Calculated properties

Ga4N2PAs in Cm / MS-B86bl (remark: doubtful: it includes the strain energy of another functional's geometry) / formation energy -0.05 eV/atom
AuIr2LiO6 in R3 / GGA-PBEsol / formation energy -0.68 eV/atom
TiY4Sb5 in I4/m / MACE-MPA-0 (machine-learned potential) / formation energy -0.95 eV/atom
UB2C in R-3m / HSE (remark: doubtful) / formation energy -0.61 eV/atom
Ga3RhIr2Zr3 in P-62m / r²SCAN / formation energy -0.95 eV/atom
BiMgCsBr6 in P-31c / GGA-PBEsol / formation energy -1.40 eV/atom
Ca6SO2Br6 in P-31m / r2SCAN+D3(BJ)-ATM / formation energy -2.56 eV/atom
Sn2Pb2MgS5 in R3m / PET-OMAD-S (machine-learned potential) / formation energy -0.68 eV/atom
ZrTe in P-6m2 / HSE (remark: doubtful: it includes the strain energy of another functional's geometry) / formation energy -1.09 eV/atom
Cd4ZnSe5 in I-4 / LDA / formation energy -0.54 eV/atom
CdBaCs2As2 in C2 / SevenNet-0 (machine-learned potential) / formation energy -0.60 eV/atom
AuNi2Gd3 in Pnma / PBE+U / formation energy -0.50 eV/atom
KRb2I3Br6 in C2/m / rSCAN (remark: doubtful: it includes the strain energy of another functional's geometry) / formation energy -1.16 eV/atom
InLu2Si2 in Immm / AM05 (remark: doubtful: it includes the strain energy of another functional's geometry) / formation energy -0.65 eV/atom
Al3NiY3Ge2 in P-62m / MACE-MPA-0 (machine-learned potential) / formation energy -0.76 eV/atom
CuRh5Fe2 in I4/mmm / r²SCAN (remark: doubtful: it includes the strain energy of another functional's geometry) / formation energy -0.03 eV/atom